| Compound | Case | Functional | Remark | Initial-state O 1s core-level shift (CLS) from the mean O binding energy in the defect-free film [eV] | Initial-state O 1s core-level shift (CLS) from the same atom's binding energy in the pristine structure [eV] |
|---|---|---|---|---|---|
| amorphous InGaZnO₄ generated with a cooling rate of 270 K/ps | O atom (bonded to 2 Ga and 1 Zn; 3.11 Å from the defect) at an O vacancy (charge 0; the missing O was bonded to 2 In, 1 Ga and 1 Zn; nearest metals Ga at 1.5 Å, Zn at 2.2 Å, In at 2.3 Å, In at 2.8 Å and Ga at 3.3 Å) | DFT-r2SCAN | not checked against measurements; a learned potential made the glass; with the core hole its sign may differ | 0.07 | -0.07 |